a learned potential, quasi-harmonic to first order, on a structure that the potential relaxed and DFT didn't predicts that Co13La [Fm-3c] has an axial thermal expansivity (1/c)(dc/dT) at room temperature from an ML potential of 11.0 ppm/°C.
r2SCAN meta-GGA gives Na3O4P [Pmn21] a volume of 13.6 Å^3/atom.
r2SCAN meta-GGA gives Cs3Ge [I-43m] a ΔEf of -0.05 eV atom⁻¹.
DFT (PBEsol) gives Cr2Ge3Ti3 [P63/mcm] a ΔEf of -0.54 eV atom⁻¹.
r2SCAN+rVV10 predicts that HfNb5 [P-3m1] has a ΔEf of 0.04 eV atom⁻¹.
r2SCAN meta-GGA predicts that PtTiV2 [P42/mmc] has a maximum local magnetic moment of 0.80 Bohr magnetons, a magnetic polarization J of 0.00 T, an abs((N_↑ − N_↓)/(N_↑ + N_↓)) at EF of 0.00 % and an energy advantage of parallel spin alignment over the best alternative arrangement of -6 meV per magnetic atom.
r2SCAN meta-GGA predicts that the C3Ga2N6 (10-10) surface [R-3c] has a surface energy γ of 0.48 J/m².
r2SCAN meta-GGA gives the AlO2Pt (01-12) surface [R-3m] a surface energy γ of 1.48 J/m².